Calculations on a single H trapped at an O vacancy in amorphous In–Ga–O with an In:Ga cation ratio of 1:5 (averaged over 11 sites, each with 3 Ga neighbours) with DFT-HSE06 (remark: a learned potential made the glass; not checked against measurements; the RPA puts such levels lower in energy; some of its traps are shallow in r2SCAN, and may ionise in a larger cell) yield a trap depth Ec − Et (+1/-1) of -0.35 eV and a +1/-1 defect level depth below the conduction band edge (positive = below EC), after any hop to a lower-energy site in each charge state of -0.44 eV. With HSE06 on r2SCAN geometries, we obtain for an O atom (bonded to 2 In, 1 Ga and 1 Zn; 3.49 Å from the defect) at an O vacancy holding one H (charge +1; as H on metal; the missing O was bonded to 1 In, 1 Ga and 1 Zn; nearest metals Zn at 1.8 Å, In at 2.2 Å, Ga at 2.7 Å, Zn at 3.3 Å and Zn at 3.7 Å) in amorphous In-Ga-Zn oxide (In:Ga:Zn = 1:3:2) (remark: such values missed their lab check; a learned potential made the glass) a ¹⁷O NMR quadrupolar coupling parameter C_Q of -3.14 MHz. With TASK, we obtain for a Si dangling bond (backed by three Si, a centre of the Pb family) near the interface of SiO2 on Si0.75Ge0.25(110) strained to Si (0.8 Å into the Si0.75Ge0.25 from interface 2) (remark: one site in one model; the same calculation in HSE06 failed its lab check on Si and SiC) a (0/-1) charge transition level above the VBM of Si₀.₇₅Ge₀.₂₅ of 0.77 eV. With ωB97M-V//ωB97X-D3(BJ), we obtain for gaseous TaEtCl2 (name: dichloro(ethyl)tantalum) (remark: a ground state's spin is unsure) an energy of the optimised, rearranged cation relative to the vertically ionised molecule of -0.74 eV and an energy of the relaxed anion relative to the anion at the neutral geometry of -0.10 eV. Calculations on AlMe2Cl adsorbed on bare TiN(100) (coverage 0.86 per nm², intact) with r2SCAN+rVV10 yield a deformation energy of the surface of 0.31 eV, an energy cost of distorting the adsorbate from its free geometry to its adsorbed geometry of 0.79 eV, an interaction energy of the strained adsorbate and surface in the distortion/interaction analysis of -3.50 eV and a non-local dispersion part of the adsorption energy of -0.49 eV. With r2SCAN + one-dimensional multiphonon theory with HSE06 coupling, we obtain for the V(Ga)–As(N) complex in GaN (spin-polarized, total moment 0 μB at charge state -1 and 1 μB at charge state -2) (remark: the same atoms are lower as another defect; one charge is never the lowest (negative U); such values missed their lab check badly, and real capture can be far faster) an electron capture cross section by direct multiphonon emission at 300 K for the defect in charge state -1 of 3.9e-18 cm². With B2GP-PLYP-D3(BJ)//ωB97X-D3(BJ), we obtain for the gas-phase ion-pair formation e⁻ + ZnMe(NCO) → ZnMe⁺ + NCO⁻ + e⁻ (remark: not checked against measurements) a 0 K thermochemical limit for the reaction of 8.35 eV. With r2SCAN+rVV10, we obtain for the etch step (*O)2SiF2 + Cl2(g) → (*O)SiClF2 + *OCl (Cl2 breaking the Si-O back bond; once the site has reacted with 1 HF) on amorphous SiO₂ surface with 1.4 free OH/nm² (reacting Si: initial d(Si-F) = 1.58, 1.58 Å, d(Si-O) = 1.59, 1.60 Å, 1.59 Å bond broken, 1.45 nm² supercell) (remark: one patch of a glass that a learned potential made; one site of one small amorphous model; the surface is metastable, as it has a lower form) an outward supercell dipole with surface-bound products minus that of the starting surface of -0.01 e Å. With r2SCAN-D4//ωB97X-D3(BJ), we obtain for the gas-phase dissociation GeMe2(OH)2 → GeMe(OH)2 + CH3 (remark: not checked against measurements) a dissociation energy at 0 K of 3.12 eV. Calculations on Rh(111) with adsorbed MoCl₅ and no other surface species or termination layer (molecular adsorption, coverage 1.01 nm⁻²) with r2SCAN+rVV10 (remark: the clean slab may have lower forms) yield a shortest Mo_ads–Rh_surf bond distance of 2.42 Å, a shortest Cl_ads–Rh_surf bond distance of 2.36 Å and a largest change in Mo–Cl bond distance upon adsorption of 0.354 Å. Calculations on the gas-phase dissociative electron attachment e⁻ + HNsBu2 → NsBu2⁻ + H (parent molecule: di-sec-butylamine) with B2GP-PLYP-D3(BJ)//ωB97X-D3(BJ) (remark: not checked against measurements) yield a 0 K thermochemical limit for the reaction of 3.02 eV. With r2SCAN + a Boltzmann size-effect model, we obtain for Ru₂Al₃ (#139) ((111)-oriented single crystal, current in the (111) plane at 90° to [1-10], completely diffuse boundary scattering at the surfaces) (remark: not checked against measurements; its bulk resistivity comes from a calculation that missed its lab check) a thin-film resistivity at 295 K and 5 nm thickness of 55.2 μΩ cm, a thin-film resistivity at 295 K and 10 nm thickness of 38.9 μΩ cm and a thin-film resistivity at 295 K and 20 nm thickness of 29.9 μΩ cm.